InSe2 [C2/m] | HSE06+D3 | lattice constant a 7.297 Å | lattice constant b 3.905 Å | lattice constant c 11.16 Å | density 5.733 g/cm³ | mean distance to the nearest neighbour 2.542 Å | β of the conventional cell 96.33 °
Sn₄Fe [P4/mcc] | PBEsol | lattice constant a 6.113 Å | lattice constant c 5.882 Å | density 8.019 g/cm³ | mean distance to the nearest neighbour 2.669 Å | shortest distance between two atoms 2.669 Å
GaFe₆Ge [P4/mmm] | r2SCAN | lattice constant a 3.648 Å | lattice constant c 7.293 Å
NbBiO₄ [P-1], Gd_Nb (site 2 of 2), 1 of 4 replaced | PBEsol | lattice constant a 5.453 Å | lattice constant b 7.683 Å | lattice constant c 7.807 Å | mean distance from the doped site to its 6 nearest neighbours 2.304 Å | change in volume per atom -0.006 %
Be₄B [P4/nmm], Zn_Be (11-fold site), 2.5% Zn doping | r2SCAN | lattice constant a 3.366 Å | lattice constant c 7.054 Å | mean distance from the doped site to its 11 nearest neighbours 2.275 Å | change in volume per atom 1.750 %
SnPd₂Y [P6₃/mmc] | r2SCAN | lattice constant a 4.559 Å | lattice constant c 8.950 Å | density 8.666 g/cm³ | mean distance to the nearest neighbour 2.801 Å | shortest distance between two atoms 2.738 Å
InSb₃SeTe₅ [R3m], Hg_In, 1 of 4 replaced | r2SCAN+D3(BJ) | lattice constant a 4.212 Å | lattice constant c 60.85 Å | mean distance from the doped site to its 3 nearest neighbours 2.630 Å | change in volume per atom -0.104 %
Al₃CuNi [R3m] | r2SCAN | lattice constant a 2.760 Å | lattice constant c 30.46 Å
AuLi₅O₄ [C2/m] | HSE06 | lattice constant a 4.680 Å | lattice constant b 9.460 Å | lattice constant c 4.673 Å
SiSe₂ [P2₁/c], Bi_Se (site 2 of 4), 1 of 16 replaced | r2SCAN+D3(BJ) | lattice constant a 6.482 Å | lattice constant c 6.189 Å | mean distance from the doped site to its 2 nearest neighbours 2.664 Å | change in volume per atom 2.704 %
La₄GePTe₂ [P2/m] | r2SCAN | lattice constant a 7.690 Å | lattice constant b 4.445 Å | lattice constant c 7.899 Å
Al₄Ga₂N₅As [Cm], O_N (site 2 of 5), 1 of 10 replaced | r2SCAN | lattice constant a 18.91 Å | lattice constant b 3.215 Å | lattice constant c 5.080 Å | mean distance from the doped site to its 4 nearest neighbours 2.107 Å | change in volume per atom 4.430 %
Al₄CuNi₂Pt [Pmmm], Fe_Ni (site 2 of 2), 1 of 8 replaced | PBEsol | lattice constant a 2.926 Å | lattice constant b 5.808 Å | lattice constant c 5.954 Å | mean distance from the doped site to its 8 nearest neighbours 2.465 Å | change in volume per atom -0.158 %
InAg₂Au [I-4m2] | r2SCAN (remark: doubtful: the k-mesh, or the interpolation on it, may be too coarse) | lattice constant a 4.188 Å | lattice constant c 8.367 Å
InAu₂ [Cmc2₁] | r2SCAN | lattice constant a 4.418 Å | lattice constant b 9.355 Å | lattice constant c 5.695 Å
Ti₂WSi₂C₅ [R3m], N_C (site 5 of 5), 5% N doping | r2SCAN | lattice constant a 3.166 Å | lattice constant c 41.01 Å | mean distance from the doped site to its 4 nearest neighbours 2.015 Å | change in volume per atom -0.664 %
D022 Al₃Ta, As_Al (site 2 of 2), 1 of 27 replaced | r2SCAN | lattice constant a 3.844 Å | lattice constant c 8.483 Å | mean distance from the doped site to its 12 nearest neighbours 2.839 Å | change in volume per atom 0.172 %
Ga₃Rh₂Sr₂ [C2/m], Ru_Rh, 1 of 8 replaced | r2SCAN (remark: doubtful: the cells may differ in a second way, such as a distortion that only some of them made, so their differences needn't come from the stated change) | lattice constant a 11.13 Å | lattice constant b 3.962 Å | lattice constant c 7.690 Å
ordered PtS₀.₅Se₁.₅ [Pm] | HSE06+D3 | lattice constant a 8.233 Å | lattice constant b 3.667 Å | lattice constant c 8.211 Å | density 9.000 g/cm³ | mean distance to the nearest neighbour 2.447 Å | β of the conventional cell 101.2 °
In₆P₂As₃Sb [P1] | r2SCAN | lattice constant a 4.324 Å | lattice constant b 7.498 Å | lattice constant c 11.45 Å
rock-salt SnTe [Fm-3m] | r2SCAN | lattice constant a 6.373 Å | density 6.321 g/cm³ | mean distance to the nearest neighbour 3.186 Å | mean distance from Sn to its 6 nearest neighbours 3.186 Å [experiment: a = 6.298 Å (cubic), density = 6.445 g/cm³ (cubic, 298 K)]
w-InN, Mn_In, 1 of 18 replaced | r2SCAN | lattice constant a 3.526 Å | lattice constant c 5.710 Å | mean distance from the doped site to its 4 nearest neighbours 1.998 Å | change in volume per atom -1.388 %
InAl7As8 [Pmm2] | r2SCAN | lattice constant a 4.050 Å | lattice constant b 8.104 Å | lattice constant c 11.46 Å
pyrochlore In₂Si₂O₇, Pd_Si, 1 of 8 replaced | HSE06 | lattice constant a 9.481 Å | mean distance from the doped site to its 6 nearest neighbours 1.957 Å | change in volume per atom 2.200 %
Ni₁₂Pt₂Ge₇ [P-6], In_Ge (site 1 of 3), 1 of 14 replaced | r2SCAN | lattice constant a 10.13 Å | lattice constant c 2.930 Å | mean distance from the doped site to its 9 nearest neighbours 2.568 Å | change in volume per atom 1.298 %
In₂Hf₅ [C2/m] | PBEsol | lattice constant a 13.65 Å | lattice constant b 3.101 Å | lattice constant c 7.642 Å | density 12.46 g/cm³ | mean distance to the nearest neighbour 3.046 Å | β of the conventional cell 112.4 °
RhPdSe₃ [R-3], Nb_Rh, 1 of 6 replaced | r2SCAN | lattice constant a 6.408 Å | lattice constant c 16.96 Å | mean distance from the doped site to its 6 nearest neighbours 2.577 Å | change in volume per atom 1.652 %
In₂ZnZr₃ [P4/mmm], Ag_In, 1 of 18 replaced | r2SCAN | lattice constant a 3.112 Å | lattice constant c 12.79 Å | mean distance from the doped site to its 12 nearest neighbours 3.114 Å | change in volume per atom -0.374 %
Al₃In₃P₅Sb [Cm] | r2SCAN | lattice constant a 15.20 Å | lattice constant b 4.088 Å | lattice constant c 9.785 Å
TiSrO₃ [R-3c] | r2SCAN | lattice constant a 5.526 Å | lattice constant c 13.52 Å
ordered Sr₀.₇₅Ca₀.₂₅Al₂ [P3m1] | r2SCAN | lattice constant a 5.821 Å | lattice constant c 9.425 Å
Cu₂GeS₃ [Imm2], Zn_Ge, 1 of 5 replaced | r2SCAN | lattice constant a 3.686 Å | lattice constant b 11.14 Å | lattice constant c 5.331 Å | mean distance from the doped site to its 4 nearest neighbours 2.329 Å | change in volume per atom -0.343 %